compound & space group & method & specific surface energy [J m⁻²] \\
\hline
(123)-oriented Fe5Al6 surface & Immm & r2SCAN+rVV10 & 1.9 \\